First-principles data

We ran DFT (r2SCAN) on the (211) surface of BaSrScGaSnO3 (Pbcm) and found that its surface energy is 0.7 J/m2.

When NaB$_3$N (P$\bar{3}$m1) is calculated with hybrid DFT (HSE06), the calculated band gap is 2.3 eV.

We ran DFT (r2SCAN) on the (001) surface of CdIn35Bi35O (Pm) and found that its adsorption energy of whole H2O in r2SCAN is -0.55 eV.

When LaFe$_2$P$_2$ (I4/mmm) is calculated with DFT (r2SCAN), the bulk modulus is 96 GPa.

We ran r2SCAN+rVV10 on the (100) surface plane of gamma′-vanadia (on: anion) and found that its adsorption energy of H on an anion is -0.72 eV.

We ran DFT (r2SCAN) on Lu$_5$Co$_6$Ni$_5$ (R$\bar{3}$m) and found that its density is 11.02 g/cm³, its energy above competing phases is 13 meV/atom, its cohesive energy is 4.89 eV/atom and its states at Fermi level is 0.69 per eV per atom.

When the (001) surface of Sc4GeP2Se (P4/mmm) is calculated with the study of adsorption in HSE06+D4 (starting from r2SCAN's structures), the adsorption energy of H by HSE06+D4 is -0.02 eV.

When MoMn7Sb4 (P4mm) is calculated with DFT (r2SCAN), the formation energy is -0.1 eV/atom.